{"formula": "the gas-phase dissociative ionization e⁻ + ZrCpMe3 → ZrMe3 + Cp⁺ + 2 e⁻", "xc": "ωB97M-V//ωB97X-D3(BJ)", "remark": "not checked against measurements", "thermochemical onset at 0 K [eV]": 12.82}
{"formula": "charge-compensated Co-doped tetragonal ZrO2 (P42/nmc) with Co on 6.25% of cation sites and vacancies on 3.12% of O sites", "case": "fully relaxed, single Zr30Co2O62 SQS", "xc": "LDA", "remark": "not checked against measurements", "calculated energy gap (counting any defect levels) [eV]": 0.62}
{"formula": "molecule of C2H7NO in an aqueous environment", "case": "singlet, protonated at alcohol O; ligand, in any protonation state: ethanolamine", "xc": "B3LYP-D4/C-PCM with no outer waters", "harmonic wavenumber of the highest-frequency mode [cm-1]": 3777}
{"formula": "Si-O bond breaking by F⁻(aq) in SiO2 modeled as a Si(OH)F2-OSiH3 cluster", "case": "1 M etchant, 3 more waters treated explicitly, associative channel", "xc": "ωB97M-V/C-PCM//B3LYP-D4", "remark": "this method missed its lab check", "Gibbs free energy of the fourth transition state (Si-O bond cleavage) relative to the separated reactants at 25 °C [kJ mol⁻¹]": 26.9, "ΔG(separated reactants → product complex) at 25 °C [kJ mol⁻¹]": -12.8}
{"formula": "3-layer stack of BN in Ab Bc Ab stacking", "case": "sites labeled bottom to top, uppercase for anions, external vertical electric field D/ε0, upward taken as positive, frozen geometry", "xc": "HSE06 on r²SCAN+rVV10 geometries", "remark": "not checked against measurements", "out-of-plane electronic polarizability per unit area divided by ε_0 (slope of potential step vs. field) [Å]": 6.05}
{"formula": "adsorbate-free Ir (111) facet", "case": "N atom (in C6H18N3Sn; bonded to 2 C and Sn) of reacted Sn(NMe2)4 (split into C6H18N3Sn (on Ir) and C2H6N (on Ir)), areal coverage of 0.98 per square nanometer", "xc": "r²SCAN ΔSCF on r²SCAN+rVV10 geometries", "remark": "not checked against measurements; other products may be lower", "nitrogen 1s binding-energy shift due to initial-state effects, relative to N bonded to 2 C and Sn in an isolated TDMASn molecule, aligned to vacuum by adding the adsorbate-free slab's work function [eV]": 2.03}
{"formula": "OH-terminated amorphous HfO2 (6.7 OH nm⁻²)", "case": "(cyclopentadienyl)tris(dimethylamido)hafnium adsorbed on a full inhibitor layer of pyrrole (bound by pyrrole + OH* → C4H4N* + H2O; 3.3 per nm²), less one molecule per cell,, A = 1.19 nm², P = 10 Pa", "xc": "transition-state theory on ωB97M-V//r²SCAN+rVV10", "remark": "not checked against measurements; one patch of a glass that a learned potential made; with estimated vibrations", "base-10 logarithm of the equilibrium fractional coverage of the intact adsorbate at 250 °C, without reactions": -1.7}
{"formula": "aqueous-phase Si-H cleavage reaction between HF and the SiH(SiH3)2-H cluster representing silicon", "case": "1 M etchant, 3 more waters treated explicitly, associative channel", "xc": "DLPNO-CCSD(T)/CBS//B3LYP-D4 plus ωB97M-V/SMD solvation", "remark": "this method missed its lab check; in ωB97M-V/SMD it lies below a neighboring minimum, so is no barrier from that side", "free energy of the Si–H cleavage/H-transfer transition state TS2 at 25 °C relative to the reactants at infinite separation [kJ mol⁻¹]": 94.1}
{"formula": "bare (111) face of copper", "case": "reaction benzaldehyde → C7H5O* + H* (by C-H scission), A = 0.88 nm², P = 10 Pa", "xc": "transition-state theory on rev-vdW-DF2//r²SCAN+rVV10", "remark": "this method missed its lab check on sticking probabilities; assumes that the H is carried off", "log10 of the net rate per site in s⁻¹ at 150 °C, for this reaction in the absence of competing ones": -2.9, "log10 of the net rate per site in s⁻¹ at 250 °C, for this reaction in the absence of competing ones": -2.3, "log10 of the net rate per site in s⁻¹ at 350 °C, for this reaction in the absence of competing ones": -1.9, "log10 of the net rate per site in s⁻¹ at 450 °C, for this reaction in the absence of competing ones": -1.5}
{"formula": "porous OSG (SiCOH) network of composition Si27C18O45H54 with three Si atoms for every two methyl groups", "case": "reaction Si-O + H2O → Si-OH + H-O of one molecule with one Si-O bond, r(Si–O) = 1.63 Å, θ(Si–O–Si) = 160°, one bond selected for low E_product, attacked Si CN = 3 (O) + 1 (C), leaving O CN = 2 (Si)", "xc": "PBE0-D3(BJ) on r²SCAN+rVV10 geometries", "remark": "barely checked against measurements; the glass is a bond-switching model; probably about 0.2 eV too low, to judge by coupled cluster on molecules", "reaction barrier measured from the free molecule and the empty glass [eV]": 1.47, "E_act with respect to the molecule's most favorable state next to the bond [eV]": 1.70}
{"formula": "bare Pt(111)", "case": "reaction [C4H9S]* + MoO2Cl2 → Cl* + [C4H9S]MoO2Cl at a full inhibitor layer of butanethiol (bound by BuSH → C4H9S* + ½ H2; 5.4 per nm²), less one molecule per cell,, 1.67 nm² cell, gas at 10 Pa", "xc": "transition-state theory on optB88-vdW//r²SCAN+rVV10", "remark": "not checked against measurements; from a constrained structure, not a true saddle; the adsorbed precursor is ionized, so this holds only at about one per cell; the products lie above the transition state; the top may be a constrained point on the way into the layer; with estimated vibrations", "kB T² d ln k/dT for the reaction from the adsorbed state at 400 °C [eV]": 1.06, "log10 of the forward rate constant from the adsorbed state (s⁻¹) at 400 °C": 4.2}
{"formula": "amorphous In-Ga-Zn-O (In:Ga:Zn = 2:1:1)", "case": "O atom (bonded to 3 In and 1 Zn at 1.97 to 2.22 Å), defect-free, melt-quenched sample 1", "xc": "HSE06 on r²SCAN geometries", "remark": "such values missed their lab check; a learned potential made the glass", "¹⁷O quadrupole coupling constant (C_Q) [MHz]": -2.13}
{"formula": "amorphous InGaZnO4 capped with amorphous Al2O3", "case": "O atom (bonded to 1 Ga at 1.80 Å and 2 Zn at 1.98 to 2.00 Å; 3.3 Å from the defect's centre; 1.2 Å into the amorphous InGaZnO4 from the interface) at an O vacancy with added N (charge +3; spin moment 2 μB; 2.7 Å into the amorphous InGaZnO4 from the interface) in a stack", "xc": "HSE06 ΔSCF", "remark": "atoms' shifts narrowly missed their lab check; one small model of the interface; the mean of any spin-split line; includes a wider rearrangement of the stack; atoms move off their sites", "ΔBE (O 1s, same atom, with defect minus without) [eV]": 1.53}
{"formula": "β-gallium(III) oxide", "case": "(S_O–Ga_i) defect complex, charge +1, on the Ga site with 6 O at 1.94 to 2.08 Å and the O site with 3 Ga at 1.84 to 1.94 Å, atom: O with 4 Ga at 1.90 to 2.13 Å, 2.1 Å from the defect", "xc": "r2SCAN", "O Bader charge q (ground state) [e]": -1.31, "change in O Bader charge relative to the perfect crystal [e]": -0.01}
{"formula": "uncharged aqueous species [Ru(SO4)(OH)(H2O)4]", "case": "octahedral, doublet, ligand bound by 1 sulfuryl O; ligand, in any protonation state: sulfate", "xc": "ωB97M-V/SMD//B3LYP-D4 with no outer waters", "IAO partial charge of Ru [e]": 1.33, "IAO-derived net charge of bound SO4 [e]": -1.48, "average H2O ligand charge (IAO) [e]": 0.15, "intrinsic atomic orbital (IAO) charge of the hydroxo ligand [e]": -0.47, "q_IAO(most positive H) [e]": 0.448, "Nα − Nβ on Ru": 0.85}
{"formula": "W substituting for Ti at the (113) twin boundary in C54 TiSi2", "case": "one solute atom per 0.72 nm², with a the shortest axis and c the longest", "xc": "PBEsol", "remark": "not checked against measurements; the fracture surfaces are metastable", "free-surface minus interface segregation energy per solute atom (Rice-Wang, negative = embrittling), with the most stable site on either fracture surface [eV]": -0.17}
{"formula": "OH-terminated amorphous Al2O3 (7.2 OH nm⁻²)", "case": "MoOF4 adsorbed on a full inhibitor layer of aniline (bound by aniline + OH* → C6H6N* + H2O; 4.5 per nm²), less one molecule per cell,, A = 1.11 nm², P = 10 Pa", "xc": "transition-state theory on HSE06-D3(BJ)//r²SCAN+rVV10", "remark": "not checked against measurements; its electronic state is in doubt; one patch of a glass that a learned potential made; the adsorbed precursor has a lower state, perhaps behind a barrier; the slab has a lower form; with estimated vibrations", "base-10 logarithm of the equilibrium fractional coverage of the intact adsorbate at 400 °C, without reactions": -6.6}
{"formula": "monolayer MoS2, with one top S in 16 missing", "case": "etch step SOCl2(g) → Cl (on 3 Mo) + SOCl (near the surface, with no covalent bond to it) (SOCl2 breaking its S-Cl bond), periodic slab with a lateral area of 1.40 nm²", "xc": "HSE06-D3(BJ)//r²SCAN+rVV10", "remark": "not checked against measurements", "adsorption energy E_ads before reaction (negative = exothermic) [eV]": -0.56}
{"formula": "CH2CH(ads) → C2H2(ads) + H(ads) on the Mo(111) surface", "xc": "rev-vdW-DF2", "remark": "this method missed its lab check", "activation energy (Ea) relative to the adsorbed reactant state [eV]": 0.20}
{"formula": "amorphous In-Ga-Zn-O (In:Ga:Zn = 4:1:1)", "case": "O atom (bonded to 2 In and 2 Zn; 3.84 Å from the defect) at interstitial H (charge -1; as a hydroxyl; nearest metals Ga at 2.5 Å, In at 2.6 Å, In at 2.7 Å, Ga at 2.8 Å and In at 3.1 Å)", "xc": "HSE06 on r²SCAN geometries", "remark": "such values missed their lab check; a learned potential made the glass; metals trap two of the electrons, and in HSE06 such forms are almost never as stable as charge +1; includes a lasting rearrangement of the glass", "¹⁷O quadrupole coupling constant (C_Q) [MHz]": 3.54}
{"formula": "Mo_i in amorphous HfAl2O5", "case": "average of the lowest-energy sites of the cells", "xc": "r²SCAN+rVV10 on r²SCAN geometries", "remark": "not checked against measurements; a learned potential made the glass", "E(3+/5+) - E_VBM [eV]": 1.64, "E(2+/3+) - E_VBM [eV]": 2.69, "E(0/2+) - E_VBM [eV]": 3.36}
{"formula": "cubic GaAs (gallium arsenide)", "sg": "F-43m, no. 216", "case": "Ga-site Fe at the (111) ESF, charge state 0, relative to its bulk site", "xc": "HSE06 on r²SCAN geometries (VASP)", "remark": "not checked against measurements", "relative defect energy ΔE at a cubic (k) site 1.2 Å from the fault mid-plane towards the anion-polar face [eV]": -0.011, "site energy at 2.0 Å from the fault center toward the cation face (hexagonal stacking) [eV]": -0.022, "site energy at 4.5 Å from the fault center toward the anion face (hexagonal stacking) [eV]": -0.026}
{"formula": "hexagonal TaB2 (tantalum diboride)", "sg": "P6/mmm, no. 191", "case": "Co_Ta defect", "xc": "RPBE on r²SCAN geometries", "remark": "not checked against measurements", "solution energy of Co relative to bulk Co and bulk Ta [eV]": 0.89}
{"formula": "amorphous In-Ga-Zn oxide (In:Ga:Zn = 4:2:3)", "case": "Zn atom (bonded to 4 O; 2.44 Å from the defect) at interstitial H (charge +1; as a hydroxyl; nearest metals Zn at 2.3 Å, Zn at 2.4 Å, Zn at 2.4 Å, In at 2.5 Å and Ga at 3.0 Å)", "xc": "HSE06 on r²SCAN geometries", "remark": "such values missed their lab check; a learned potential made the glass", "⁶⁷Zn quadrupole coupling constant (C_Q) [MHz]": -17.7}